ordered In0.5Ga0.25Al0.25P in No. 1, P1-ordered, unlike-pair fraction 50% / HSE06 / calculated bandgap: 2.03 eV [lab value: In0.5Ga0.25Al0.25P (alloy, F-43m): band gap = 2.25 eV (disordered alloy, at direct-indirect crossover composition)]
Mo3TaS5Se3 in No. 156, biaxially strained by +3% in the (0001) plane, cell otherwise fixed / rev-vdW-DF2 / strain energy: 23.93 meV/atom / avg. in-plane stress (+ = tension): 6.539 GPa